According to LDA on r2SCAN+rVV10 geometries, an isolated slab with 2 metal-atom layers built from bulk P42/nmc Hf0.5Zr0.5O2 in the (001) orientation (planes indexed in a 3.6 × 3.6 × 5.2 Å lattice, alternating hafnium and zirconium planes, 2 F replacing oxygen at each of 2 site(s) per 26 Å² per face) (remark: not checked against measurements; the film left that phase as it relaxed, and what it became depends on the search; the bare film was held to its symmetry) has a ΔE_rxn per O exchanged for 2 F (clean-slab reference, HF consumed, H2O formed, negative if favored) of -2.417 eV.
At the RPBE level, Hf_Si-V_Si pair in HfSi (Pnma) (remark: the same calculation in r2SCAN missed its lab check on diffusion in compounds) shows an effective formation energy at 300 °C and exact stoichiometry of 5.64 eV.
According to ωB97M-V//ωB97X-D3(BJ), the Nb(OH)⁺ + OH⁻ channel in the electron-impact ion-pair dissociation of gas-phase Nb(OH)2 (remark: not checked against measurements) has a 0 K thermochemical threshold energy of 10.28 eV.
According to transition-state theory on HSE06-D3(BJ)//r2SCAN+rVV10, (cyclopentadienyl)tris(dimethylamido)hafnium adsorbed on a full inhibitor layer of bis(dimethylamino)dimethylsilane (bound by SiMe2(NMe2)2 + H* → SiC4H12N* + C2H7N; 1.7 per nm²), less one molecule per cell, on amorphous HfO2 with 6.7 OH per 100 Å² of surface (A = 1.19 nm², P = 10 Pa) (remark: not checked against measurements; one patch of a glass that a learned potential made; with estimated vibrations) has a log10 θeq of the intact molecule at 250 °C, neglecting reactions of -0.2.
At the DFT (LDA) level, Sr-doped polar orthorhombic ZrO2 (Pca2₁) with Sr on 3.12% of cation sites and charge-compensating vacancies on 1.56% of O sites ((001) film, +3% epitaxial strain, one Zr31SrO63 SQS supercell) (remark: not checked against measurements) shows an average clamped static dielectric constant of 28.6, a low-frequency dielectric constant along the growth direction at constant strain of 29.8, an ε∞ (mean) of 5.42, a static dielectric constant along the long a axis at fixed strain of 23.5, an εb at fixed strain (static) of 32.4 and a static dielectric constant along the polar c axis at fixed strain of 29.8.
According to PBEsol on HSE06 geometries, As on N's site in wurtzite GaN (P63mc) (charge +1, spin 1/2, about C1 symmetry, nucleus: As with 4 Ga at 2.28 to 2.36 Å, part of the defect and with the most spin) (remark: the isotropic part lacks core polarization; in a test radical the isotropic part was over 25% off the all-electron value) has an A_iso(⁷⁵As) of 0.42 MHz and a ⁷⁵As anisotropic hyperfine constant b (A∥ = a + 2b) of 115 MHz.
According to ωB97X-D3(BJ), an intermediate of the gas-phase reaction Al(CH3CH(CH3)O)(CH3)2 + Si(OH)(OSiH3)3 → Al(CH3)2(OH) + Si(OSiH3)3(OCH(CH3)2) (singlet, with both the old and the new bonds; second reactant: a molecular model of a lone silanol; surface modeled: silica) has a r(Al–O) of the scissile bond of 1.88 Å, a Mayer bond order (MBO) of the Al–O bond cleaved during the reaction of 0.54, a r(Si–O) of the scissile bond of 1.94 Å, a Mayer bond order (MBO) of the Si–O bond cleaved during the reaction of 0.73, an aluminum–oxygen distance for the bond that the reaction forms of 1.83 Å and a Mayer bond order for the aluminum–oxygen bond established in the course of the reaction of 0.71.
According to r2SCAN+rVV10//rev-vdW-DF2, the surface reaction cyclo[C(CCH)CHCH(O)CHCH](ads) → cyclo[C(CC)CHCH(O)CHCH](ads) + H(ads) on Ru(10-11) (remark: not checked against measurements) has a ΔE of reaction with adsorbates at infinite separation of -0.17 eV.